DFT results

When Sc3B5N8 (P3m1) is calculated with PBE+D3(BJ), the density of states within about 0.4 eV of the Fermi energy is 0.280 states/eV per atom.
When Hf$_3$VSi$_8$ (C222, no. 21) is calculated with r2SCAN+rVV10, the density of states within about 0.4 eV of the Fermi energy is 0.256 states/eV per atom.